First-principles data

## V_Si near the interface of SiO2 on strain-relaxed Si0.25Ge0.75(001), at a depth of 0.2 Å in amorphous SiO2 from interface 1, with 2 O and 2 Si nearest neighbors
HSE06 hybrid DFT results
remark: one site in one model; the defect moves or rebonds away from this site; includes a wider rearrangement of the stack; not converged with the cell's size; this method missed its lab check
energy of the 0/-2 transition level relative to the valence-band edge of Si0.25Ge0.75: 0.77 eV
trap level (0/-2) below EC of Si0.25Ge0.75: 0.06 eV
(0/-2) charge transition level above the VBM of amorphous SiO2: 5.12 eV
trap level (0/-2) below EC of a-SiO2: 2.35 eV